DFT results

cubic In₂O₃, Zn_{In}–Hᵢ center, charge +1, spin 1/2, on the In site with 6 O at a mean 2.19 Å, about C1 symmetry, nucleus: In with 6 O at 2.12 to 2.27 Å, 2.27 Å from the atom with the most spin / DD-PBE0 on HSE06 geometries / ¹¹⁵In nuclear quadrupole coupling constant 189 MHz / net unpaired spin inside the atomic Voronoi polyhedron -0.005 electrons